Relaxed structures from a DFT study of Zn on Pt's site at the 1/2⟨110⟩ edge dislocation in Pt (Fm-3m)

They can include metastable forms and reference structures, such as a clean host or a free molecule. Learned potentials proposed many of the starting structures, and made any amorphous part.

The defect in the dipole's cell (Pt743Zn), relaxed in PBEsol with the first 504 atoms held:
744
Lattice="43.3988 0 0 0.072 27.0599 2.4003 0 0 9.6012" pbc="T T T"
Pt 17.412 1.173 0.75
Pt 43.316 1.232 0.742
Pt 14.518 1.335 0.722
Pt 2.809 1.381 0.715
Pt 5.726 1.518 0.681
Pt 11.602 1.488 0.688
Pt 8.665 1.58 0.66
Pt 23.445 7.534 0.747
Pt 37.28 7.6 0.739
Pt 20.682 7.667 0.737
Pt 40.041 7.738 0.734
Pt 17.937 7.819 0.743
Pt 42.781 7.883 0.747
Pt 40.439 1.08 0.767
Pt 26.212 7.436 0.76
Pt 28.977 7.391 0.767
Pt 31.743 7.41 0.764
Pt 34.511 7.485 0.752
Pt 2.082 8.025 0.79
Pt 15.229 7.973 0.779
Pt 12.57 8.113 0.848
Pt 4.732 8.146 0.865
Pt 9.952 8.165 0.94
Pt 7.347 8.165 0.953
Pt 4.16 3.632 1.438
Pt 13.181 3.594 1.448
Pt 7.147 3.736 1.368
Pt 10.206 3.72 1.379
Pt 38.896 3.206 1.547
Pt 18.976 3.287 1.53
Pt 16.093 3.446 1.497
Pt 41.762 3.354 1.523
Pt 1.244 3.5 1.489
Pt 21.845 3.13 1.555
Pt 36.039 3.062 1.568
Pt 27.621 9.682 1.561
Pt 30.361 9.668 1.561
Pt 33.1 9.714 1.558
Pt 24.885 9.754 1.558
Pt 35.837 9.81 1.553
Pt 22.155 9.873 1.556
Pt 38.565 9.943 1.554
Pt 19.439 10.027 1.564
Pt 41.279 10.098 1.567
Pt 16.738 10.197 1.588
Pt 0.58 10.257 1.594
Pt 3.273 10.402 1.622
Pt 14.047 10.358 1.616
Pt 5.969 10.489 1.647
Pt 11.354 10.469 1.641
Pt 41.15 17.002 1.604
Pt 0.471 17.15 1.611
Pt 16.879 17.1 1.604
Pt 14.154 17.236 1.605
Pt 3.203 17.269 1.608
Pt 5.941 17.346 1.603
Pt 11.42 17.329 1.602
Pt 8.681 17.368 1.6
Pt 8.66 10.507 1.666
Pt 8.688 5.866 1.974
Pt 5.533 5.843 2.118
Pt 2.531 5.758 2.249
Pt 11.842 5.82 2.151
Pt 20.533 5.422 2.327
Pt 37.377 5.354 2.34
Pt 40.203 5.492 2.32
Pt 17.694 5.571 2.301
Pt 43.044 5.632 2.295
Pt 14.817 5.712 2.26
Pt 4.418 26.31 2.348
Pt 31.757 5.147 2.376
Pt 26.166 5.177 2.37
Pt 34.561 5.232 2.36
Pt 23.356 5.284 2.35
Pt 20.851 12.245 2.371
Pt 37.163 12.164 2.366
Pt 39.872 12.318 2.374
Pt 18.147 12.415 2.383
Pt 42.578 12.48 2.388
Pt 1.885 12.632 2.4
Pt 15.444 12.582 2.395
Pt 4.597 12.744 2.408
Pt 12.735 12.714 2.404
Pt 7.311 12.796 2.412
Pt 10.022 12.786 2.411
Pt 15.608 19.448 2.42
Pt 42.407 19.356 2.429
Pt 1.774 19.486 2.419
Pt 4.543 19.587 2.405
Pt 7.31 19.64 2.396
Pt 10.076 19.632 2.397
Pt 12.842 19.562 2.407
Pt 39.183 25.865 2.411
Pt 18.806 25.957 2.397
Pt 42.058 26.018 2.387
Pt 15.921 26.121 2.374
Pt 1.537 26.17 2.368
Pt 13.036 26.275 2.353
Pt 1.36 1.307 3.129
Pt 15.967 1.255 3.136
Pt 13.063 1.415 3.107
Pt 4.264 1.453 3.1
Pt 10.136 1.548 3.07
Pt 7.193 1.566 3.065
Pt 35.895 7.538 3.145
Pt 22.062 7.597 3.141
Pt 19.306 7.742 3.137
Pt 38.662 7.667 3.135
Pt 41.415 7.81 3.138
Pt 39.002 1.004 3.178
Pt 18.854 1.091 3.163
Pt 41.877 1.156 3.155
Pt 27.594 7.406 3.165
Pt 30.36 7.392 3.167
Pt 33.126 7.441 3.159
Pt 24.828 7.48 3.154
Pt 16.577 7.897 3.157
Pt 0.738 7.955 3.165
Pt 13.893 8.047 3.209
Pt 3.413 8.092 3.224
Pt 38.496 14.54 3.175
Pt 19.528 14.634 3.18
Pt 41.202 14.703 3.189
Pt 16.824 14.803 3.191
Pt 0.512 14.858 3.198
Pt 14.113 14.948 3.196
Pt 3.228 14.984 3.2
Pt 11.395 15.045 3.199
Pt 5.949 15.063 3.201
Pt 8.673 15.086 3.201
Pt 40.861 21.53 3.245
Pt 17.132 21.625 3.233
Pt 0.288 21.669 3.225
Pt 3.105 21.793 3.205
Pt 14.31 21.76 3.21
Pt 5.91 21.883 3.187
Pt 8.705 21.911 3.182
Pt 11.502 21.864 3.191
Pt 6.042 8.174 3.312
Pt 11.258 8.158 3.294
Pt 8.649 8.152 3.365
Pt 5.642 3.694 3.805
Pt 8.679 3.743 3.753
Pt 11.704 3.664 3.817
Pt 20.412 3.208 3.944
Pt 40.328 3.28 3.936
Pt 17.537 3.367 3.915
Pt 43.2 3.428 3.908
Pt 14.642 3.522 3.876
Pt 2.696 3.568 3.866
Pt 37.467 3.132 3.958
Pt 26.252 9.711 3.96
Pt 28.991 9.667 3.962
Pt 31.731 9.684 3.96
Pt 23.519 9.808 3.956
Pt 34.469 9.757 3.956
Pt 20.795 9.947 3.958
Pt 37.202 9.873 3.952
Pt 39.924 10.019 3.959
Pt 18.087 10.111 3.975
Pt 42.631 10.178 3.98
Pt 1.927 10.334 4.009
Pt 15.392 10.281 4.002
Pt 12.701 10.422 4.028
Pt 4.62 10.455 4.034
Pt 39.795 16.923 3.995
Pt 18.236 17.021 3.999
Pt 42.508 17.078 4.01
Pt 1.836 17.214 4.011
Pt 15.518 17.173 4.006
Pt 4.572 17.314 4.006
Pt 12.788 17.289 4.004
Pt 7.311 17.365 4.002
Pt 10.051 17.356 4.001
Pt 42.165 23.816 4.018
Pt 15.818 23.917 4.005
Pt 1.624 23.961 3.997
Pt 4.471 24.086 3.977
Pt 12.964 24.055 3.982
Pt 7.304 24.162 3.959
Pt 10.127 24.151 3.961
Pt 7.317 10.505 4.061
Pt 10.005 10.495 4.056
Pt 7.119 5.864 4.41
Pt 10.266 5.852 4.442
Pt 4.008 5.808 4.603
Pt 13.348 5.773 4.622
Pt 21.946 5.351 4.739
Pt 38.789 5.422 4.731
Pt 19.116 5.496 4.715
Pt 16.263 5.643 4.684
Pt 41.62 5.563 4.709
Pt 1.079 5.698 4.677
Pt 11.596 26.341 4.74
Pt 5.856 26.368 4.736
Pt 8.725 26.417 4.723
Pt 27.565 5.142 4.778
Pt 30.359 5.126 4.781
Pt 24.762 5.225 4.761
Pt 33.158 5.183 4.77
Pt 35.968 5.289 4.751
Pt 35.806 12.097 4.764
Pt 22.205 12.166 4.768
Pt 38.518 12.239 4.769
Pt 19.498 12.329 4.777
Pt 41.225 12.399 4.781
Pt 16.796 12.501 4.79
Pt 0.532 12.559 4.795
Pt 3.24 12.694 4.805
Pt 14.09 12.654 4.8
Pt 5.954 12.777 4.811
Pt 8.666 12.799 4.812
Pt 11.379 12.758 4.808
Pt 41.029 19.284 4.829
Pt 0.39 19.424 4.825
Pt 16.989 19.379 4.824
Pt 3.159 19.541 4.813
Pt 14.225 19.51 4.814
Pt 5.927 19.62 4.8
Pt 8.693 19.644 4.795
Pt 11.458 19.604 4.801
Pt 40.621 25.941 4.799
Pt 17.364 26.039 4.785
Pt 0.098 26.094 4.778
Pt 2.978 26.243 4.759
Pt 14.478 26.2 4.764
Pt 43.316 1.232 5.543
Pt 14.518 1.335 5.522
Pt 2.809 1.381 5.516
Pt 5.725 1.518 5.482
Pt 11.602 1.488 5.488
Pt 8.665 1.58 5.461
Pt 23.445 7.534 5.547
Pt 37.28 7.6 5.54
Pt 20.682 7.667 5.538
Pt 40.041 7.738 5.535
Pt 17.937 7.819 5.544
Pt 42.781 7.883 5.548
Pt 40.439 1.08 5.568
Pt 17.412 1.173 5.55
Pt 26.212 7.436 5.561
Pt 28.977 7.391 5.568
Pt 31.743 7.41 5.564
Pt 34.511 7.485 5.552
Pt 2.082 8.025 5.591
Pt 15.229 7.973 5.579
Pt 12.57 8.113 5.649
Pt 39.849 14.621 5.582
Pt 18.177 14.72 5.586
Pt 42.556 14.782 5.594
Pt 1.869 14.926 5.6
Pt 15.47 14.881 5.594
Pt 4.588 15.03 5.601
Pt 12.755 15.003 5.598
Pt 7.311 15.082 5.602
Pt 10.034 15.073 5.6
Pt 42.275 21.6 5.635
Pt 1.698 21.734 5.615
Pt 15.719 21.695 5.622
Pt 4.509 21.844 5.595
Pt 12.904 21.818 5.6
Pt 7.308 21.906 5.583
Pt 10.102 21.896 5.585
Pt 4.732 8.146 5.665
Pt 9.952 8.165 5.741
Pt 7.347 8.165 5.753
Pt 4.16 3.632 6.238
Pt 13.181 3.594 6.249
Pt 7.147 3.735 6.168
Pt 10.206 3.72 6.18
Pt 38.896 3.205 6.348
Pt 18.976 3.287 6.331
Pt 16.093 3.446 6.298
Pt 41.762 3.354 6.324
Pt 1.244 3.5 6.29
Pt 21.845 3.13 6.356
Pt 36.039 3.062 6.368
Pt 27.621 9.682 6.362
Pt 30.361 9.668 6.362
Pt 33.1 9.714 6.358
Pt 24.885 9.754 6.358
Pt 35.837 9.81 6.354
Pt 22.155 9.873 6.356
Pt 38.565 9.943 6.354
Pt 19.439 10.027 6.365
Pt 41.279 10.098 6.368
Pt 16.738 10.197 6.388
Pt 0.58 10.257 6.395
Pt 3.273 10.402 6.422
Pt 14.048 10.358 6.416
Pt 5.969 10.489 6.448
Pt 11.354 10.469 6.441
Pt 41.15 17.002 6.404
Pt 0.471 17.15 6.412
Pt 16.879 17.1 6.404
Pt 14.154 17.236 6.406
Pt 3.203 17.269 6.409
Pt 5.941 17.346 6.404
Pt 11.42 17.329 6.403
Pt 8.681 17.368 6.401
Pt 40.733 23.742 6.43
Pt 17.25 23.84 6.417
Pt 0.196 23.89 6.408
Pt 3.049 24.027 6.387
Pt 14.389 23.989 6.393
Pt 5.89 24.133 6.367
Pt 11.543 24.111 6.371
Pt 8.715 24.169 6.358
Pt 8.66 10.507 6.466
Pt 8.688 5.866 6.775
Pt 5.533 5.843 6.918
Pt 2.531 5.758 7.05
Pt 11.842 5.82 6.951
Pt 20.533 5.422 7.128
Pt 37.377 5.354 7.141
Pt 40.203 5.492 7.121
Pt 17.694 5.571 7.102
Pt 43.044 5.632 7.095
Pt 14.817 5.712 7.061
Pt 4.418 26.31 7.148
Pt 7.292 26.408 7.126
Pt 10.159 26.393 7.129
Pt 31.757 5.147 7.177
Pt 26.166 5.177 7.171
Pt 34.561 5.232 7.161
Pt 23.356 5.284 7.151
Pt 20.851 12.245 7.172
Pt 37.163 12.164 7.166
Pt 39.872 12.318 7.175
Pt 18.147 12.415 7.183
Pt 42.578 12.48 7.188
Pt 1.885 12.632 7.2
Pt 15.444 12.582 7.196
Pt 4.597 12.744 7.208
Pt 12.735 12.714 7.205
Pt 7.311 12.796 7.213
Pt 10.022 12.786 7.211
Pt 15.608 19.448 7.22
Pt 42.407 19.356 7.229
Pt 1.774 19.486 7.22
Pt 4.543 19.587 7.206
Pt 7.31 19.64 7.197
Pt 10.076 19.632 7.197
Pt 12.842 19.562 7.208
Pt 39.183 25.865 7.211
Pt 18.806 25.957 7.197
Pt 42.058 26.018 7.188
Pt 15.921 26.121 7.175
Pt 1.537 26.17 7.169
Pt 13.036 26.275 7.153
Pt 1.36 1.307 7.93
Pt 15.967 1.255 7.937
Pt 13.063 1.415 7.907
Pt 4.264 1.453 7.901
Pt 10.136 1.548 7.87
Pt 7.193 1.566 7.866
Pt 35.895 7.538 7.946
Pt 22.062 7.597 7.942
Pt 19.306 7.742 7.938
Pt 38.662 7.667 7.936
Pt 41.415 7.81 7.938
Pt 39.002 1.004 7.978
Pt 18.854 1.091 7.963
Pt 41.877 1.156 7.956
Pt 27.594 7.406 7.965
Pt 30.36 7.392 7.967
Pt 33.126 7.441 7.959
Pt 24.828 7.48 7.954
Pt 16.577 7.897 7.957
Pt 0.738 7.955 7.966
Pt 13.893 8.047 8.01
Pt 3.413 8.092 8.025
Pt 38.496 14.54 7.975
Pt 19.528 14.634 7.98
Pt 41.202 14.703 7.989
Pt 16.824 14.803 7.991
Pt 0.512 14.858 7.998
Pt 14.113 14.948 7.997
Pt 3.228 14.984 8.001
Pt 11.395 15.045 7.999
Pt 5.949 15.063 8.002
Pt 8.673 15.086 8.002
Pt 40.861 21.53 8.046
Pt 17.132 21.625 8.033
Pt 0.288 21.669 8.025
Pt 3.105 21.793 8.005
Pt 14.31 21.76 8.011
Pt 5.91 21.883 7.988
Pt 8.705 21.911 7.982
Pt 11.502 21.864 7.991
Pt 6.042 8.174 8.112
Pt 11.258 8.158 8.095
Pt 8.649 8.152 8.166
Pt 5.642 3.694 8.605
Pt 8.679 3.743 8.554
Pt 11.704 3.664 8.617
Pt 20.412 3.208 8.744
Pt 40.328 3.28 8.737
Pt 17.537 3.367 8.716
Pt 43.2 3.428 8.709
Pt 14.642 3.523 8.676
Pt 2.696 3.568 8.667
Pt 37.467 3.132 8.758
Pt 26.252 9.711 8.76
Pt 28.991 9.667 8.763
Pt 31.731 9.684 8.761
Pt 23.519 9.808 8.757
Pt 34.469 9.757 8.756
Pt 20.795 9.947 8.759
Pt 37.202 9.873 8.753
Pt 39.924 10.019 8.759
Pt 18.087 10.111 8.775
Pt 42.631 10.178 8.78
Pt 1.927 10.334 8.809
Pt 15.392 10.281 8.803
Pt 12.701 10.422 8.828
Pt 4.62 10.455 8.834
Pt 39.795 16.923 8.795
Pt 18.236 17.021 8.799
Pt 42.508 17.078 8.81
Pt 1.836 17.214 8.811
Pt 15.518 17.173 8.807
Pt 4.572 17.314 8.806
Pt 12.788 17.289 8.805
Pt 7.311 17.365 8.802
Pt 10.051 17.356 8.802
Pt 42.165 23.816 8.819
Pt 15.818 23.917 8.805
Pt 1.624 23.961 8.798
Pt 4.471 24.086 8.777
Pt 12.964 24.055 8.782
Pt 7.304 24.162 8.76
Pt 10.127 24.151 8.762
Pt 7.317 10.505 8.862
Pt 10.005 10.495 8.857
Pt 7.119 5.864 9.211
Pt 10.266 5.852 9.242
Pt 4.008 5.808 9.403
Pt 13.348 5.773 9.423
Pt 21.946 5.351 9.539
Pt 38.789 5.422 9.531
Pt 19.116 5.496 9.516
Pt 16.263 5.643 9.485
Pt 41.62 5.563 9.51
Pt 1.079 5.698 9.477
Pt 11.596 26.341 9.541
Pt 5.856 26.368 9.536
Pt 8.725 26.417 9.523
Pt 27.565 5.142 9.578
Pt 30.359 5.126 9.581
Pt 24.762 5.225 9.562
Pt 33.158 5.183 9.57
Pt 35.968 5.289 9.551
Pt 35.806 12.097 9.564
Pt 22.205 12.166 9.569
Pt 38.518 12.239 9.57
Pt 19.498 12.329 9.577
Pt 41.225 12.399 9.581
Pt 16.796 12.501 9.59
Pt 0.532 12.559 9.595
Pt 3.24 12.694 9.605
Pt 14.09 12.654 9.601
Pt 5.954 12.777 9.611
Pt 8.666 12.799 9.613
Pt 11.379 12.758 9.609
Pt 41.029 19.284 9.63
Pt 0.39 19.424 9.626
Pt 16.989 19.379 9.625
Pt 3.159 19.541 9.613
Pt 14.225 19.51 9.614
Pt 5.927 19.62 9.6
Pt 8.693 19.644 9.596
Pt 11.458 19.604 9.602
Pt 40.621 25.941 9.599
Pt 17.364 26.039 9.586
Pt 0.098 26.094 9.578
Pt 2.978 26.243 9.559
Pt 14.478 26.2 9.565
Pt 39.849 14.621 10.383
Pt 18.177 14.72 10.386
Pt 42.556 14.782 10.395
Pt 1.869 14.926 10.4
Pt 15.47 14.881 10.395
Pt 4.588 15.03 10.401
Pt 12.755 15.003 10.398
Pt 7.311 15.082 10.402
Pt 10.034 15.073 10.401
Pt 42.275 21.6 10.436
Pt 1.698 21.734 10.415
Pt 15.719 21.695 10.422
Pt 4.509 21.844 10.396
Pt 12.904 21.818 10.4
Pt 7.308 21.906 10.383
Pt 10.102 21.896 10.385
Pt 40.733 23.742 11.23
Pt 17.25 23.84 11.217
Pt 0.196 23.89 11.208
Pt 3.049 24.027 11.188
Pt 14.389 23.989 11.194
Pt 5.89 24.133 11.167
Pt 11.543 24.111 11.171
Pt 8.715 24.169 11.158
Pt 7.292 26.408 11.927
Pt 10.159 26.393 11.93
Pt 28.937 0.607 0.838
Pt 26.076 0.694 0.817
Pt 31.797 0.656 0.826
Pt 23.188 0.845 0.796
Pt 34.68 0.782 0.807
Pt 37.564 0.928 0.788
Pt 20.298 1.009 0.774
Pt 30.351 16.538 1.51
Pt 24.977 16.619 1.539
Pt 27.676 16.556 1.516
Pt 33.05 16.569 1.532
Pt 27.539 2.886 1.598
Pt 30.359 2.868 1.602
Pt 33.189 2.941 1.586
Pt 24.703 2.987 1.577
Pt 35.746 16.689 1.555
Pt 22.284 16.768 1.563
Pt 38.442 16.843 1.583
Pt 19.588 16.938 1.589
Pt 29.024 19.008 2.201
Pt 31.629 18.85 2.256
Pt 26.42 18.877 2.279
Pt 34.261 18.931 2.344
Pt 28.962 5.123 2.381
Pt 26.28 11.997 2.366
Pt 29.001 11.956 2.364
Pt 31.722 11.968 2.364
Pt 34.446 12.041 2.363
Pt 23.561 12.097 2.366
Pt 23.781 18.999 2.363
Pt 36.935 19.066 2.398
Pt 21.095 19.152 2.408
Pt 39.656 19.211 2.425
Pt 18.364 19.305 2.424
Pt 36.299 25.719 2.441
Pt 21.698 25.794 2.426
Pt 30.453 25.438 2.501
Pt 27.542 25.461 2.492
Pt 24.611 25.628 2.454
Pt 33.387 25.573 2.469
Pt 27.504 0.645 3.232
Pt 30.368 0.624 3.237
Pt 33.246 0.721 3.218
Pt 24.625 0.772 3.208
Pt 21.741 0.925 3.184
Pt 36.124 0.852 3.197
Pt 30.36 14.25 3.154
Pt 24.94 14.328 3.161
Pt 27.654 14.266 3.155
Pt 33.076 14.283 3.157
Pt 35.789 14.391 3.164
Pt 22.231 14.465 3.168
Pt 22.841 21.337 3.3
Pt 35.132 21.27 3.322
Pt 38.022 21.39 3.272
Pt 19.966 21.478 3.26
Pt 25.829 21.217 3.409
Pt 32.102 21.182 3.462
Zn 28.98 21.159 3.6
Pt 31.701 16.546 3.918
Pt 26.324 16.577 3.927
Pt 29.015 16.57 3.895
Pt 34.4 16.621 3.943
Pt 26.122 2.931 3.99
Pt 28.949 2.865 4.005
Pt 31.773 2.897 3.997
Pt 34.613 2.997 3.977
Pt 23.276 3.054 3.966
Pt 23.628 16.686 3.95
Pt 37.094 16.764 3.969
Pt 20.937 16.852 3.977
Pt 39.3 23.668 4.044
Pt 18.684 23.762 4.031
Pt 24.502 23.449 4.108
Pt 33.478 23.394 4.129
Pt 36.416 23.524 4.08
Pt 21.57 23.603 4.063
Pt 27.502 23.267 4.176
Pt 30.462 23.252 4.198
Pt 27.724 18.908 4.62
Pt 30.33 18.909 4.606
Pt 25.104 18.927 4.723
Pt 32.943 18.878 4.701
Pt 24.92 12.04 4.766
Pt 27.64 11.969 4.763
Pt 30.362 11.954 4.762
Pt 33.085 11.998 4.763
Pt 35.593 18.997 4.773
Pt 22.443 19.075 4.789
Pt 38.292 19.137 4.815
Pt 19.733 19.229 4.82
Pt 34.845 25.641 4.85
Pt 23.152 25.708 4.836
Pt 37.743 25.79 4.825
Pt 20.251 25.875 4.811
Pt 28.994 25.446 4.91
Pt 31.929 25.517 4.885
Pt 26.067 25.557 4.871
Pt 28.937 0.619 5.636
Pt 26.065 0.7 5.622
Pt 31.806 0.66 5.629
Pt 23.184 0.845 5.598
Pt 34.684 0.782 5.609
Pt 37.563 0.927 5.588
Pt 20.298 1.008 5.575
Pt 29.007 14.241 5.551
Pt 26.296 14.284 5.557
Pt 31.718 14.255 5.555
Pt 34.433 14.331 5.56
Pt 23.585 14.391 5.564
Pt 20.88 14.548 5.574
Pt 37.142 14.463 5.57
Pt 18.547 21.552 5.647
Pt 24.305 21.272 5.724
Pt 36.589 21.325 5.688
Pt 21.395 21.405 5.673
Pt 39.444 21.459 5.658
Pt 33.661 21.22 5.754
Pt 27.413 21.183 5.936
Pt 30.517 21.167 5.987
Pt 27.671 16.542 6.309
Pt 30.354 16.529 6.301
Pt 24.975 16.621 6.34
Pt 33.051 16.573 6.333
Pt 27.537 2.887 6.4
Pt 30.361 2.869 6.404
Pt 33.192 2.941 6.389
Pt 24.7 2.989 6.38
Pt 35.746 16.69 6.356
Pt 22.284 16.769 6.364
Pt 38.442 16.843 6.384
Pt 19.589 16.938 6.39
Pt 20.127 23.683 6.445
Pt 25.967 23.369 6.529
Pt 23.025 23.524 6.48
Pt 34.962 23.457 6.499
Pt 37.859 23.595 6.46
Pt 28.978 23.292 6.629
Pt 32.011 23.328 6.551
Pt 29.026 18.884 6.991
Pt 31.63 18.856 7.05
Pt 26.42 18.881 7.07
Pt 34.259 18.936 7.141
Pt 28.962 5.123 7.182
Pt 29.001 11.948 7.163
Pt 26.279 11.995 7.165
Pt 31.724 11.966 7.163
Pt 34.446 12.041 7.163
Pt 23.561 12.097 7.167
Pt 23.784 19.002 7.161
Pt 36.935 19.066 7.198
Pt 21.095 19.152 7.208
Pt 39.655 19.211 7.227
Pt 18.365 19.306 7.226
Pt 36.297 25.716 7.238
Pt 21.699 25.792 7.223
Pt 27.52 25.488 7.296
Pt 30.473 25.463 7.303
Pt 24.604 25.628 7.252
Pt 33.393 25.572 7.265
Pt 27.508 0.637 8.032
Pt 30.368 0.616 8.038
Pt 33.241 0.716 8.019
Pt 24.631 0.767 8.009
Pt 21.741 0.927 7.988
Pt 36.124 0.855 8
Pt 27.652 14.247 7.956
Pt 30.362 14.232 7.954
Pt 24.939 14.328 7.961
Pt 33.076 14.283 7.957
Pt 35.788 14.392 7.965
Pt 22.232 14.465 7.969
Pt 22.832 21.336 8.097
Pt 35.145 21.269 8.118
Pt 38.017 21.391 8.074
Pt 19.971 21.479 8.061
Pt 25.754 21.213 8.191
Pt 32.201 21.179 8.235
Pt 28.973 21.163 8.402
Pt 29.013 16.524 8.699
Pt 31.703 16.534 8.72
Pt 26.322 16.566 8.729
Pt 34.4 16.623 8.744
Pt 26.124 2.927 8.79
Pt 28.949 2.862 8.804
Pt 31.772 2.894 8.797
Pt 34.613 2.998 8.779
Pt 23.276 3.055 8.769
Pt 23.629 16.689 8.751
Pt 37.093 16.764 8.77
Pt 20.938 16.853 8.778
Pt 39.296 23.668 8.844
Pt 18.687 23.762 8.831
Pt 33.511 23.401 8.934
Pt 24.474 23.454 8.911
Pt 36.416 23.527 8.883
Pt 21.57 23.605 8.866
Pt 27.445 23.304 8.983
Pt 30.528 23.281 8.999
Pt 27.725 18.857 9.426
Pt 30.327 18.853 9.412
Pt 25.107 18.927 9.526
Pt 32.941 18.876 9.504
Pt 30.361 11.95 9.565
Pt 24.919 12.038 9.566
Pt 27.64 11.965 9.566
Pt 33.086 11.996 9.564
Pt 35.59 18.999 9.575
Pt 22.446 19.077 9.59
Pt 38.289 19.138 9.616
Pt 19.735 19.23 9.621
Pt 23.147 25.713 9.642
Pt 37.743 25.792 9.626
Pt 20.251 25.876 9.612
Pt 28.998 25.448 9.693
Pt 26.064 25.548 9.676
Pt 31.933 25.506 9.689
Pt 34.851 25.647 9.656
Pt 29.007 14.241 10.356
Pt 31.72 14.248 10.356
Pt 26.295 14.28 10.359
Pt 34.433 14.33 10.361
Pt 23.585 14.391 10.365
Pt 20.88 14.548 10.375
Pt 37.143 14.463 10.37
Pt 18.549 21.552 10.446
Pt 24.307 21.272 10.545
Pt 36.581 21.328 10.498
Pt 21.4 21.407 10.481
Pt 39.441 21.459 10.458
Pt 33.657 21.22 10.581
Pt 27.363 21.171 10.693
Pt 30.576 21.155 10.732
Pt 20.125 23.684 11.248
Pt 25.965 23.367 11.345
Pt 23.023 23.528 11.292
Pt 34.962 23.462 11.312
Pt 37.86 23.596 11.263
Pt 28.983 23.229 11.412
Pt 32.012 23.327 11.368
